Q: What does r²SCAN give for a Ga atom (bonded to 4 O; 3.25 Å from the defect) at an O vacancy (charge +2; the missing O was bonded to 2 In and 1 Zn; nearest metals Zn at 2.0 Å, In at 2.0 Å, In at 2.6 Å, Ga at 3.1 Å and Ga at 3.2 Å) in amorphous InGaZnO4 (cooled at 270 K/ps) (remark: such values missed their lab check; a learned potential made the glass)?
A: The C_Q(⁷¹Ga) is 21.5 MHz and the EFG tensor asymmetry is 0.69.

Q: What does r²SCAN give for molybdenum solute at the Σ5 (210)[001] coincidence-site-lattice symmetric tilt boundary in bcc tungsten (solute concentration at the boundary of 1 atom/0.90 nm²) (remark: not checked against measurements)?
A: The ΔE_seg,FS from substitutional bulk W, solute in as-cleaved position, negative if bound is -0.53 eV.

Task: estimate the RPBE//rev-vdW-DF2 result for CH2C(C)CC(CH)CH/Ru(10-15) (remark: the same calculation in rev-vdW-DF2 missed its lab check).
Answer: formation energy relative to CH4(g) and H2(g) 9.86 eV

Q: What does PBEsol give for a random distribution of yttrium vacancies in yttrium monosilicide (YSi) (space group Cmcm) (defect-to-lattice-site ratio 6.2:100, corresponding to 12% of the yttrium positions)?
A: The root-mean-square displacement of atoms from their ideal lattice positions is 0.06 Å and the largest principal strain against the perfect crystal at equal volume (in any cell, uncertain by up to 2 points) is 0.5 %.